Calculated properties

Formula	Space group	Theory	Calculated energy gap [eV]
AgInO	Cmme, orthorhombic	PBEsol+D3	0.00